We ran GGA-PBEsol on the (110) surface plane of CrRh [P4/mmm, #123] (5.5 Å film) (remark: doubtful: the reference from which the result counts may be unsound) and found that its surface energy is 2.91 J/m².
When a (110) thin film of lead hexafluorozirconate (about 9 Å thick) is calculated with HSE03, the calculated smallest direct gap is 6.561 eV.
When Co_Ca in cubic calcium metasilicate perovskite (25% Co) is calculated with DD-RSH-CAM (remark: doubtful: the cell's symmetry or starting geometry may have kept it from a lower structure), the calculated widest gap near the Fermi level is 7.462 eV, the calculated gap between filled and empty levels is 7.462 eV and the largest spin moment on one atom is 2.902 μB.
When the (11-20) surface plane of La4N2O [R-3m, #166] (9.1 Å film) is calculated with r²SCAN, the mean distance to the nearest neighbour is 2.386 Å, the distance between the film's outermost nuclei is 7.655 Å and the shortest distance between two atoms is 2.205 Å.
When the (110) surface plane of Cs2TaBr2I4 [C2/m, #12] (6.4 Å film) is calculated with GGA-PBEsol, the density of states within about 0.2 eV of the Fermi level is 1.123 states/eV per atom.
We ran r²SCAN on Na_Ga in gallium(III) phosphide (6.25% Na) (remark: doubtful: the moment doesn't fit the electron count, so bands are partly filled on this k-mesh) and found that its net spin moment of the cell is 0.889 μB and its largest spin moment on one atom is 0.100 μB.
When the (010) surface of Sr2GeO4 [Fddd] (5.2 Å film) is calculated with HISS (remark: doubtful: it includes the strain energy of another functional's geometry), the surface energy is 0.62 J/m².
We ran r²SCAN on Fe13SnGe2 [P4/mmm, #123] and found that its volume is 12.4 Å³ per atom.